{"formula": "polar Pca2₁ phase of Hf0.5Zr0.5O2 with 6.25 cat.% B and compensating vacancies on 1.56% of O sites", "case": "unstressed, disorder represented by a single Hf15Zr15B2O63 quasirandom cell", "xc": "PBEsol", "remark": "not checked against measurements; uncertain, as one strain is very soft", "Hill bulk modulus [GPa]": 193, "Hill shear modulus [GPa]": 85}
{"formula": "1.5% biaxially compressed SiO2/Si(001)", "case": "Si atom (bonded to 4 Si at 2.32 to 2.34 Å; 2.8 Å from the defect's centre; 7.7 Å into the Si from the interface) at interstitial H (charge +1; 8.1 Å into the Si from the interface) in a stack", "xc": "HSE06 ΔSCF", "remark": "atoms' shifts narrowly missed their lab check; one small model of the interface; the frozen core made Si's shifts 12% too large in test molecules", "core-level Si 2p binding-energy shift (relative to the mean line inside the Si without the defect) [eV]": 0.35}
{"formula": "Mo(110) surface with a 1/2 ML (2×1) oxygen overlayer in threefold sites", "case": "C atom (in C3H9Si; bonded to 3 H and Si; one of 3 alike) of reacted SiMe3Cl (split into C3H9Si (on O) and Cl (on Mo)), at a coverage of 0.89/nm²", "xc": "r2SCAN ΔSCF on r2SCAN+rVV10 geometries", "remark": "its lab check passed, but had no case like this; other products may be lower", "core-level C 1s binding energy (from the Fermi level, calibrated to one measured line) [eV]": 284.02}
{"formula": "diamond cubic Si", "sg": "Fd-3m", "case": "vacancy of Si next to interstitial H, charge -1, spin 1, about C3v symmetry, nucleus: Si with 4 Si at 2.36 to 2.37 Å, 2.37 Å from the atom with the most spin, mean of 6 alike", "xc": "HSE06", "remark": "the ground state is unsure; the isotropic part lacks core polarization", "principal ²⁹Si hyperfine value (smallest in size) [MHz]": -8.20, "principal ²⁹Si hyperfine value (middle in size) [MHz]": -9.06, "principal ²⁹Si hyperfine value (largest in size) [MHz]": -15.3}
{"formula": "Co(EtCp) adsorbed on Co(0001)", "xc": "optB88-vdW//rev-vdW-DF2", "remark": "the same calculation in rev-vdW-DF2 missed its lab check", "formation energy (against Co(s), CH4(g) and H2(g)) [eV]": 6.00}
{"formula": "pseudomorphic Al on Ag(111)", "xc": "PBEsol", "remark": "the same calculation in r2SCAN+rVV10 missed its lab check on wetting", "energy per atom to add monolayer 1 from the unstrained bulk metal (negative if it wets) [eV]": -0.13, "energy per atom to add monolayer 2 from the unstrained bulk metal [eV]": -0.05, "energy per atom to add monolayer 3 from the unstrained bulk metal [eV]": 0.04, "change in surface energy from the first monolayer, against the bulk metal [J/m²]": -0.29, "binding energy per atom of the first monolayer against free atoms (positive if bound) [eV]": 3.94, "energy per atom to bury the first monolayer under the substrate's top layer [eV]": -0.07}
{"formula": "interstitial Tl impurity in carbon-doped silicon oxide (SiCOH) with 2 CH3 per 3 Si", "case": "averaged over the lowest-energy site in each cell", "xc": "DD-PBE0 on r2SCAN geometries", "remark": "not checked against measurements; the glass is a bond-switching model; charge or spin leaves the guest in some cells", "transition level above valence band (+2/+1) [eV]": 1.18}
{"formula": "HfSi", "sg": "Pnma", "case": "randomly placed Si vacancies, 6.2 per 100 lattice sites, or 12% of the Si sites", "xc": "PBEsol", "density [g/cm³]": 10.3, "volume change from the perfect crystal with as many sites (uncertain by 0.5 points or more) [%]": -1.6}
{"formula": "reaction Ru(C6H6)(chd)* → Ru(cyclo[CCHCHCHCHCH])(chd)* + H* on Ru(0001) precovered with 2.5 CN per nm²", "case": "1.59 nm² cell, chd: 1,3-cyclohexadiene", "xc": "harmonic transition-state theory on r2SCAN+rVV10//rev-vdW-DF2", "remark": "the same calculation in rev-vdW-DF2 missed its lab check on clean surfaces' barriers", "log10 of the forward rate constant in s⁻¹ (200 °C)": 5.4, "log10 of the forward rate constant in s⁻¹ (300 °C)": 6.8, "log10 of the forward rate constant in s⁻¹ (400 °C)": 7.7, "log10 of the backward rate constant in s⁻¹ (300 °C, per site at unit coverages)": -18.0}
{"formula": "amorphous InGaZnO4", "case": "O atom (bonded to 1 In and 2 Ga at 1.79 to 2.13 Å), defect-free, quenched sample 4", "xc": "r2SCAN with semicore states", "remark": "such values missed their lab check; a learned potential made the glass", "quadrupole coupling C_Q of ¹⁷O [MHz]": -4.30}
{"formula": "YPdGa", "sg": "Pnma", "case": "r2SCAN structure, axes b < a < c", "xc": "r2SCAN", "mean Fermi velocity [×10⁵ m/s]": 4.66}
{"formula": "gaseous ReMe3⁻", "case": "quartet, anion of: trimethylrhenium", "xc": "ωB97X-D3(BJ)", "Hirshfeld charge on the Re atom [e]": 0.03, "least positive Hirshfeld charge on one methyl ligand [e]": -0.39, "most positive Hirshfeld charge on one methyl ligand [e]": -0.31, "Hirshfeld spin population on the Re atom": 2.74, "lowest Hirshfeld spin population on one methyl ligand": 0.08, "highest Hirshfeld spin population on one methyl ligand": 0.09}
{"formula": "α-quartz SiO2", "case": "Ir_Si, total magnetic moment 2 μB for q = +1 and 3 μB for q = 0, metastable configuration at q = +1", "xc": "DD-r2SCAN", "transition level above valence band (+1/0) [eV]": 2.86, "transition level below conduction band (+1/0) [eV]": 7.72}
{"formula": "WSi2", "sg": "I4/mmm, No. 139", "case": "La diffusing by the vacancy mechanism, occupying the Si lattice site, associated with a missing Si atom", "xc": "r2SCAN", "Bader charge of La (at the transition state) [e]": 0.81, "magnetic moment of La (at the transition state) [μB]": 0.0, "relaxation volume (at the transition state) [Å³]": 16.9, "shortest La-W distance (at the transition state) [Å]": 2.50, "shortest La-Si distance (at the transition state) [Å]": 2.73}
{"formula": "one Cl atom replacing one O atom in amorphous In-Ga-Zn oxide (In:Ga:Zn atomic ratio 2:2:1)", "xc": "r2SCAN", "remark": "a learned potential made the glass; not checked against measurements; some of its traps are shallow in r2SCAN, and may ionise in a larger cell", "standard deviation over sites of the transition level (+1/-1) [eV]": 0.24}
{"formula": "the gas-phase reaction TiCpMe3 → TiCpMe2 + Me", "xc": "r2SCAN-D4//PBE0-D3(BJ)", "bond dissociation enthalpy at 298 K [kJ/mol]": 236.3}
{"formula": "amorphous In-Ga-Zn oxide (In:Ga:Zn = 1:1:4)", "case": "O atom (bonded to 1 Ga and 3 Zn; 2.85 Å from the defect) at an O vacancy (charge +2; the missing O was bonded to 1 In and 3 Zn; nearest metals Zn at 2.0 Å, Zn at 2.3 Å, In at 2.4 Å, Zn at 2.6 Å and Zn at 3.3 Å)", "xc": "LAK on r2SCAN geometries", "remark": "such values missed their lab check; a learned potential made the glass", "quadrupole coupling C_Q of ¹⁷O [MHz]": -2.32}
{"formula": "gas-phase ligand exchange Ru(C2H5)Cp(CO)2 + SiCl4 → RuCpCl(CO)2 + SiCl3CH2CH3", "xc": "transition-state theory with Eckart tunneling on ωB97M-V//ωB97X-D3(BJ)", "remark": "not checked against measurements; part of the path wasn't followed, so the barrier may be higher", "log10 of the rate constant in cm³ molecule⁻¹ s⁻¹ (100 °C, high-pressure limit)": -34.5, "log10 of the rate constant in cm³ molecule⁻¹ s⁻¹ (200 °C, high-pressure limit)": -30.5, "log10 of the rate constant in cm³ molecule⁻¹ s⁻¹ (300 °C, high-pressure limit)": -27.9, "log10 of the rate constant in cm³ molecule⁻¹ s⁻¹ (400 °C, high-pressure limit)": -26.0}
{"formula": "clean Cu(111)", "case": "reaction HfCpCl3 → Hf(C5H5)Cl2* + Cl* (HfCpCl3 = trichloro(cyclopentadienyl)hafnium) at a full inhibitor layer of butanethiol (bound by BuSH → C4H9S* + ½ H2; 6.1 per nm²), less one molecule per cell,, simulation cell cross-section 1.48 nm²", "xc": "optB88-vdW//r2SCAN+rVV10", "remark": "not checked against measurements; a product has no bond to the surface, and might desorb", "reaction energy (from the separated reactants to the adsorbed products) [eV]": 0.84}
{"formula": "an isolated pair of neutral Se and Cs atoms", "case": "lowest electronic state found, spin-unrestricted", "xc": "scalar-relativistic Hartree-Fock", "remark": "unlike r2SCAN's", "net number of unpaired spins (0.3 Å apart)": 3, "net number of unpaired spins (0.5 Å apart)": 7}
{"formula": "gaseous SbH2(OMe)", "case": "name: dihydrido(methoxo)antimony", "xc": "ωB97M-V//ωB97X-D3(BJ)", "Sb 5p share of the extra electron's orbital in the relaxed anion [%]": 70, "O 2p share of the extra electron's orbital in the relaxed anion [%]": 10, "H 1s share of the extra electron's orbital in the relaxed anion [%]": 4, "O 2s share of the extra electron's orbital in the relaxed anion [%]": 4, "share of the extra electron's orbital in the relaxed anion that lies outside the free atoms' occupied shells [%]": 10, "root-mean-square radius of the extra electron's orbital in the relaxed anion [Å]": 2.3}
{"formula": "SiC", "sg": "P63mc", "case": "stacking fault (1,2) on (0001), 4H polytype, Zhdanov numbers counted towards the Si face", "xc": "PBEsol on r2SCAN geometries", "remark": "not checked against measurements", "fault energy [mJ/m²]": 14.5}
{"formula": "P21/c monoclinic phase of Hf0.5Zr0.5O2 with Sc dopants at 12.5% of cation sites and charge-neutralizing O vacancies at 3.12% of sites", "case": "epitaxial constraint: polar phase (001), biaxial strain 0%, orientation of lowest energy for this phase, 1 SQS, Hf14Zr14Sc4O62", "xc": "r2SCAN+rVV10", "effective coordination number of Sc": 6.1, "mean bond length of Sc [Å]": 2.119, "effective coordination number of Hf": 6.5, "mean bond length of Hf [Å]": 2.115, "effective coordination number of Zr": 6.6, "mean bond length of Zr [Å]": 2.132}
{"formula": "the product complex of the gas-phase abstraction Ru(dmpd)2 + OH → Ru(CH3C(CH2)CHC(CH2)CH2)(dmpd) + H2O", "case": "doublet; dmpd: 2,4-dimethylpentadienyl", "xc": "ωB97X-D3(BJ)", "C-H distance (bond that the reaction breaks) [Å]": 4.17, "C-H Mayer bond order (bond that the reaction breaks)": 0.00, "O-H distance (bond that the reaction forms) [Å]": 0.97, "O-H Mayer bond order (bond that the reaction forms)": 0.95}